First-principles data

Within DFT-PBEsol, grain boundary diffusion of Cu along the Σ5 (310)[001] symmetric tilt grain boundary in fcc Al (remark: the same calculation in r2SCAN missed its lab check) is found to have a segregation energy from its most stable site in bulk Al (negative if bound) of -0.49 eV.